crystal; space group; case; theory; remark; ω_max(Γ) [cm^-1]
GaAlSb₂; R3m; +1.5% isotropic strain within the (0001) plane; PBE; without LO-TO splitting; 304
Al₄C₂Sn; R3m; -; PET-MAD-S 1.6 (machine-learned potential); without LO-TO splitting; 820
GaScN₂; P4/mmm; -; LDA; without LO-TO splitting; 568
Ni2Cu3Ag3; P-6m2; -; EAM (force field); without LO-TO splitting; 249
LiOsCa₂O₆; Fm-3m; -; MACE-MPA-0 (machine-learned potential); without LO-TO splitting; 807
P₂Se₃; R-3m; -; PBE+D3; without LO-TO splitting; 363
Pd₂Ni₂GeSi₃; Pm; -; MACE-MPA-0 (machine-learned potential); without LO-TO splitting; 342
In2TeSe; R3m; -; PBE+D3(BJ); without LO-TO splitting; 208
Nb₂S₅; Pmm2; -; MACE-MPA-0 (machine-learned potential); without LO-TO splitting; 370
TiVO₄; Pc; -; MACE-MPA-0 (machine-learned potential); without LO-TO splitting; 742
LaLuAl₂O₆; I-42m; -; PET-OMat-S (machine-learned potential); without LO-TO splitting; 743
O3-NaCrO₂; R-3m; under uniaxial strain of -3% in the [1-100] direction; MACE-MPA-0+D3(BJ) (machine-learned potential); "not the ground state; without LO-TO splitting"; 532
Zn₂HgSeTe₂; I-4m2; -; r2SCAN; without LO-TO splitting; 188
In₂AlAs₂Sb; Imm2; -; LDA; without LO-TO splitting; 332
CdZnS₂; R3m; -; PBEsol; without LO-TO splitting; 324
L10 TiGa; P4/mmm; -1.2% uniaxial strain along [001]; MACE-MPA-0 (machine-learned potential); without LO-TO splitting; 248